Simulation summary

one additional F atom incorporated in an amorphous Mo2C matrix, in one cell, at the highest saddle of the easiest endless path, with nearby atoms Mo 2.04, Mo 2.12, Mo 2.28, C 2.30, Mo 2.50, Mo 2.58 Å away | r2SCAN (remark: a learned potential made the glass) | AIM charge of F -0.81 e | approx. partial volume V_F 7.8 Å3 | Δr_max over all host atoms (found for Mo) 0.41 Å
gas-phase reaction SiBr3 → SiBr2 + Br | CCSD(T)//PBE0-D3(BJ) | bond dissociation enthalpy (BDE) at 298 K 205.7 kJ/mol
interstitial O in amorphous In-Ga oxide (In:Ga = 1:2), at a site where it rests at charge 0 as a peroxide ion, with O bonded to Ga at 1.90 Å, Ga at 2.05 Å, and O bonded to Ga at 1.97 Å, Ga at 2.01 Å, Fermi level at the conduction band minimum, against ½O2 | HSE06 (remark: a learned potential made the glass; not checked against measurements, and a related check on crystals missed; a single hole may be bound too weakly; one site in one model) | E^f (q = -1) 0.43 eV
HfNi3 (space group P63/mmc, no. 194), r2SCAN structure | r2SCAN + Boltzmann transport with a constant mean free path (remark: this method missed its lab check; the mean Hall coefficient's sign depends on the scattering that is assumed; the bands' parts of the mean Hall coefficient nearly cancel, so unequal scattering could change even its sign; so anisotropic that a polycrystal's value can lie far from the mean) | normal Hall coefficient at 295 K (low field along a, negative for n-type conduction) -6.52 ×10⁻¹⁰ m³/C | low-field ordinary R_H (295 K, H ∥ c) 11.7 ×10⁻¹⁰ m³/C | direction-averaged ordinary low-field Hall coefficient R_H at 295 K (negative for electrons) -0.450 ×10⁻¹⁰ m³/C